DFT results

* a-SiO₂ slab with 4.1 surface OH per nm², reaction O-[C4H12NSi]* + HfCpCl3 → O-Hf(C5H5)Cl2* + [C4H12NSi]Cl (HfCpCl3 = trichloro(cyclopentadienyl)hafnium) at a full inhibitor layer of bis(dimethylamino)dimethylsilane (bound by SiMe2(NMe2)2 + H* → SiC4H12N* + C2H7N; 2.1 per nm²), less one molecule per cell,, 1.45 nm² cell, gas at 10 Pa: transition-state theory on r²SCAN+rVV10 (remark: not checked against measurements; one patch of a glass that a learned potential made; the reference layer relaxed to a lower form; the slab has a lower form; with estimated vibrations) lg(A/s⁻¹) for the forward reaction of the adsorbed reactant, T = 250 °C 12.6, decadic logarithm of the rate coefficient in s⁻¹ for reaction out of the adsorbed state at 250 °C -4.2